According to PBEsol ΔSCF on r2SCAN+rVV10 geometries, a C atom (bonded to O and 2 C) of intact adsorbed hexafluoroacetylacetone (enol) on clean α-Al2O3(0001) surface (adsorbed at an areal density of 0.73/nm²) (remark: its lab check passed, but had no case like this; at best metastable, as a reacted form is lower; a bond of the surface opens) has a C 1s binding energy (referenced to the vacuum level of the adsorbate-free surface, calibrated to one measured line) of 292.36 eV.
According to PBEsol ΔSCF on r2SCAN+rVV10 geometries, a C atom (in C10H10Ni; bonded to H and 2 C, and to Si of the surface; one of 2 alike) of reacted NiCp2 (inserted into a surface Si-Si bond) on H-covered Si(100)-p(2×1) with all dimers doubly occupied (one H per dimer Si) (adsorbed at an areal density of 0.85/nm²) (remark: its lab check passed, but had no case like this; other products may be lower) has a C 1s binding energy (referenced to the vacuum level of the adsorbate-free surface, calibrated to one measured line) of 289.05 eV.
At the HSE06 ΔSCF on r2SCAN+rVV10 geometries level, a C atom (bonded to 3 H and N; C-N 1.45 Å; one of 7 alike) of intact adsorbed Hf(NMe2)4 on pristine monoclinic HfO2(-111) (adsorbed at an areal density of 0.76/nm²) (remark: its lab check passed, but had no case like this) shows a C 1s binding energy (referenced to the vacuum level of the adsorbate-free surface, calibrated to one measured line) of 290.46 eV.
According to r2SCAN ΔSCF on r2SCAN+rVV10 geometries, a C atom (bonded to 3 H and C) of intact adsorbed BuSH on half-monolayer (2×1) phase of O in triply coordinated sites on Mo(110) (adsorbed at an areal density of 0.89/nm²) (remark: its lab check passed, but had no case like this; at best metastable, as a reacted form is lower; the hole is probably overscreened in this small cell) has a C 1s core-level binding energy relative to E_F (calibrated against one experimental peak) of 284.62 eV.
According to HSE06 ΔSCF on r2SCAN+rVV10 geometries, a C atom (in C2H6NSi; bonded to 2 H, N and Si) of the adsorbed product of the step O-SiH(NMe2)2* → O-SiH(NMeCH2)* + HNMe2 (earlier: SiH(NMe2)3 binds at O-H and loses NMe2 as HNMe2) on amorphous SiO2 with 4.1 OH per nm² (coverage 0.69 per nm²) (remark: its lab check passed, but had no case like this; one small patch, and a learned potential made the glass; the surface is metastable, as it has a lower form; the product may have lower forms) has a C 1s binding energy (referenced to the vacuum level of the adsorbate-free surface, calibrated to one measured line) of 290.87 eV.
At the r2SCAN ΔSCF on r2SCAN+rVV10 geometries level, a C atom (in CH3; bonded to 3 H, and to 2 Ru of the surface) of reacted SiMe3F (split into C2H6FSi (on Ru) and CH3 (on Ru)) on bare RuAl(110) (coverage 1.00 per nm²) (remark: its lab check passed, but had no case like this; other products may be lower) shows a C 1s core-level binding energy relative to E_F (calibrated against one experimental peak) of 283.84 eV.
At the PBEsol ΔSCF on r2SCAN+rVV10 geometries level, a C atom (bonded to H and 2 C; one of 3 alike) of intact adsorbed pyridine on a-Si3N4 with 4.3 NH2/nm² and 4.3 NH/nm² (adsorbed at an areal density of 0.86/nm²) (remark: its lab check passed, but had no case like this; one small patch, and a learned potential made the glass; the surface is metastable, as it has a lower form; less sure, as electrons probably drifted into a level that the hole pulls down) shows a C 1s binding energy (referenced to the vacuum level of the adsorbate-free surface, calibrated to one measured line) of 289.75 eV.
At the RPBE ΔSCF on r2SCAN+rVV10 geometries level, a C atom (bonded to H and 2 C, and to Ru of the surface; one of 2 alike) of intact adsorbed pyridine on bare Ru(0001) (coverage 0.99 per nm²) (remark: its lab check passed, but had no case like this) shows a C 1s core-level binding energy relative to E_F (calibrated against one experimental peak) of 284.24 eV.
According to PBEsol ΔSCF on r2SCAN+rVV10 geometries, a C atom (bonded to O and Mo, and to Si and Ni of the surface) of intact adsorbed Mo(CO)6 on bare NiSi(010), in the setting Pnma, whose b is the shortest axis (coverage 0.89 per nm²) (remark: its lab check passed, but had no case like this; the thin slab distorts; the surface is metastable, as it has a lower form; at best metastable, as a reacted form is lower; a bond of the surface opens) has a C 1s core-level binding energy relative to E_F (calibrated against one experimental peak) of 284.34 eV.
According to r2SCAN ΔSCF on r2SCAN+rVV10 geometries, a C atom (in C6H18N3Zr; bonded to 3 H and N; C-N 1.46 Å) of reacted Zr(NMe2)4 (split into C6H18N3Zr (on O and Zr) and C2H6N (on Zr)) on pristine monoclinic ZrO2(-111) (adsorbed at an areal density of 0.75/nm²) (remark: its lab check passed, but had no case like this; other products may be lower) has a C 1s binding energy (referenced to the vacuum level of the adsorbate-free surface, calibrated to one measured line) of 289.97 eV.
According to RPBE ΔSCF on r2SCAN+rVV10 geometries, a C atom (in C10H28N5Ta; bonded to N, and to 3 Ir of the surface) of reacted Ta(NMe2)5 (split into C10H28N5Ta (on Ir and O) and 2 × H (on Ir)) on (2×2) phase of fcc-site O on Ir(111) at 1/4 ML coverage (adsorbed at an areal density of 0.98/nm²) (remark: its lab check passed, but had no case like this; other products may be lower) has a C 1s core-level binding energy relative to E_F (calibrated against one experimental peak) of 284.71 eV.
At the RPBE ΔSCF on r2SCAN+rVV10 geometries level, a C atom (in C4H10Al; bonded to 2 H, C and Al; C-C 1.53 Å, C-Al 2.03 Å) of reacted AlEt3 (split into C4H10Al (on Co) and C2H5 (on Co)) on bare Co(0001) (coverage 1.19 per nm²) (remark: its lab check passed, but had no case like this; other products may be lower) shows a C 1s core-level binding energy relative to E_F (calibrated against one experimental peak) of 283.28 eV.